Calculations on C$_{12}$H$_{28}$Cd$_{3}$N$_{30}$O$_{2}$ (C2) with r2SCAN+rVV10 yield an enthalpy of formation of -0.21 eV/atom.
Calculations on Ni$_{2}$La$_{2}$Sb (P4/mbm) with r2SCAN meta-GGA yield an enthalpy of formation of -0.63 eV/atom.
Calculations on Mg7Rh2In2 (Immm) with r2SCAN meta-GGA yield an enthalpy of formation of -0.29 eV/atom.
Calculations on MgTiNi2Bi2 (I-42d) with r2SCAN meta-GGA yield an enthalpy of formation of -0.32 eV/atom.
Calculations on Sr2MnScSe5 (Cmc21) with r2SCAN+rVV10 yield an enthalpy of formation of -1.78 eV/atom.
With r2SCAN+rVV10, we obtain for C$_{17}$H$_{14}$CuN$_{5}$S (P$\bar{1}$) an enthalpy of formation of 0.00 eV/atom.
With r2SCAN meta-GGA, we obtain for Ga$_{7}$Ni$_{5}$Y (Imm2) an enthalpy of formation of -0.46 eV/atom.
With r2SCAN+U+rVV10, we obtain for K2InVBr6 (P-1) an enthalpy of formation of -1.33 eV/atom.
With r2SCAN meta-GGA, we obtain for V3WCr (C2/m) an enthalpy of formation of 0.01 eV/atom.
Calculations on Al$_{4}$CoFe$_{2}$ (I4/mmm) with r2SCAN meta-GGA yield an enthalpy of formation of -0.21 eV/atom.
With r2SCAN meta-GGA, we obtain for RbH$_{2}$PO$_{2}$ (rubidium hypophosphite) (Pnma) an enthalpy of formation of -1.44 eV/atom.
Calculations on InSc$_{6}$S$_{3}$ (P2$_{1}$/m) with r2SCAN meta-GGA yield an enthalpy of formation of -1.33 eV/atom.
With r2SCAN meta-GGA, we obtain for PdNbTi$_{3}$ (C2/m) an enthalpy of formation of -0.20 eV/atom.
With r2SCAN meta-GGA, we obtain for In$_{7}$SrK$_{2}$ (Cmcm) an enthalpy of formation of -0.38 eV/atom.
With r2SCAN+U, we obtain for CsGaCrF6 (Imma) an enthalpy of formation of -2.94 eV/atom.
With r2SCAN meta-GGA, we obtain for IrMgSr$_{2}$O$_{6}$ (Fm$\bar{3}$m) an enthalpy of formation of -2.32 eV/atom.